DFT results

DFT (PBEsol) predicts that HfTa₃C₂N₂ (P3m1) has a bulk elastic modulus of 304 GPa. MACE-MPA-0 (machine-learned potential) predicts that Ga2Sc3N5 (R3m) has a mean atomic volume of 13.5 Å^3/atom. SevenNet-0+D3(BJ) (machine-learned potential) predicts that Sn₄SiGe₃ (Cm) has a mean atomic volume of 28.4 Å^3/atom. MACE-MPA-0 (machine-learned potential) gives Sc₄CNO₂ (I4/mmm) (remark: without LO-TO splitting) a highest-frequency Γ mode without LO–TO splitting of 499 cm⁻¹. r2SCAN meta-GGA gives Rb₃AgI₄ (Cmmm) a formation energy of -1.42 eV per atom. DFT (PBEsol) gives ZrOsIrAl (F-43m) (remark: doubtful) an average electron effective mass of 0.34 m_e. DFT (PBEsol) gives Rb₂Pt (Fm-3m) (remark: doubtful: two programs disagree under PBEsol) a mean atomic volume of 38.8 Å^3/atom. MACE-MPA-0 (machine-learned potential) predicts that Co4HfNbSi4 (Cmmm) (+2.4% uniaxial strain along [100]) has a strain energy E_s of 5.771 meV atom⁻¹ and a uniaxial stress (+ tensile, − compressive) of 5.613 GPa. r2SCAN meta-GGA predicts that Ca₅VO₆ (C2/m) (+1% uniaxial strain along [010]) (remark: not the ground state) has a minimum optical phonon frequency ω_min at the Γ point (imaginary modes negative) of 187.3 cm⁻¹. r²SCAN+D3(BJ) gives TiTeHI (R3m) a hole eff. mass (directional harmonic avg.) of 0.841 m_e. HLE17 predicts that PbBi2ZrO6 (R3) has an average electron effective mass of 1.00 m_e. r²SCAN+D3(BJ) gives Ga₃AlSb₄ (P3m1) a mean atomic volume of 28.5 Å^3/atom.